First-principles data

EAM (force field) gives the Fe-Pt-Pd-Ni compound Fe3PtPdNi7 [#69] (Fmmm-ordered, unlike-pair fraction 80%) a configurational energy (Pmm2 ordering taken as zero) of 4.042 meV/atom. HSE06 hybrid DFT predicts that the chromium vanadium sulfide CrV2S4 [#2] has a magnetic moment per atom of 0.00 μB/atom. MS-PBEl gives Ba6Tc2N6O [R-3] (remark: doubtful: it includes the strain energy of another functional's geometry) a formation energy of -0.83 eV atom⁻¹. HSE06 hybrid DFT gives NiWSe4 [P2/c] (-0.75% uniaxial strain along [100]) an average volume per atom of 18.7 Å^3/atom.